Computed values

According to r²SCAN on HSE06 geometries, the gallium-hydrogen pair (Ga$_{\mathrm{Mg}}$–H$_{\mathrm{i}}$) in MgO (magnesium oxide) (Fm$\bar{3}$m) (charge -1, spin 1/2, about C3v symmetry, nucleus: Mg with 6 O at 1.94 to 2.13 Å, 4.21 Å from the atom with the most spin, mean of 3 alike) (remark: this charge is never the stable one) has a quadrupole coupling eQVzz/h of ²⁵Mg of -9.99 MHz and a net spin on the atom (in its Voronoi cell) of 0.003 electrons.